Formula & Space group & Theory & Result \\
\hline
YPdGe & Imm2, #44 & r2SCAN meta-GGA & mean Bader charge (Y) 1.73 e; mean Bader charge (Pd) -1.05 e; mean Bader charge (Ge) -0.69 e \\
Ni$_{3}$Zn$_{2}$Sn$_{2}$ & R3m, #160 & r2SCAN meta-GGA & formation energy -0.19 eV per atom \\
La$_{2}$CuIn$_{7}$ & P4mm, #99 & r2SCAN meta-GGA & states at the Fermi level per eV per atom of its element (La 5d) 0.47; states at the Fermi level per eV per atom of its element (La 4f) 0.14; states at the Fermi level per eV per atom of its element (Cu 3d) 0.068; states at the Fermi level per eV per atom of its element (In 5s) 0.061; states at the Fermi level per eV per atom of its element (In 5p) 0.17 \\
Ca2YRuO6 & P21/c & r2SCAN meta-GGA & mean Bader charge (Ca) 1.60 e; mean Bader charge (Y) 2.19 e; mean Bader charge (Ru) 2.16 e; mean Bader charge (O) -1.26 e \\